Compound	Space group	System	Functional	Remark	Result
Pd8Cu3	C2/m	Zn substituting for Cu (next to 1 Cu and 11 Pd), 1 in 9	DFT (PBEsol)	-	density of states within about 0.4 eV of the Fermi level 1.203 states/eV per atom
NbS10Sn2V2	P-3m1	-	r2SCAN meta-GGA	-	density of states within about 0.4 eV of the Fermi level 0.399 states/eV per atom; spin polarisation near the Fermi level 67.63 %; largest spin moment on one atom 1.266 μB
Pt2AgS4	I41/amd	Br substituting for S, 1 in 16	r²SCAN+rVV10+SOC	-	density of states within about 0.4 eV of the Fermi level 0.403 states/eV per atom
InLa2Pd4Zn3	P-4m2	neutral lanthanum interstitial (La(i)), 30-atom cell	HSEsol	-	density of states within about 0.4 eV of the Fermi level 0.464 states/eV per atom
MgScCu2Ga2	P-3m1	Ag substituting for Cu, 1 in 12	r2SCAN meta-GGA	-	density of states within about 0.4 eV of the Fermi level 0.399 states/eV per atom
NbRh3Ti2	P4/mmm	neutral rhodium-on-titanium antisite (Rh(Ti)), 24-atom cell	r2SCAN meta-GGA	-	density of states within about 0.4 eV of the Fermi level 0.757 states/eV per atom
HfPtSe2Te2	P-3m1	neutral hafnium-site vacancy (V(Hf)), 24-atom cell	HSE12	-	density of states within about 0.4 eV of the Fermi level 0.292 states/eV per atom
AsSc2Te	P63/mmc	neutral scandium-site vacancy (V(Sc)), 32-atom cell	r2SCAN meta-GGA	doubtful: the average over energy may be far from the value at the Fermi level itself, and can even change the other way	density of states within about 0.4 eV of the Fermi level 0.403 states/eV per atom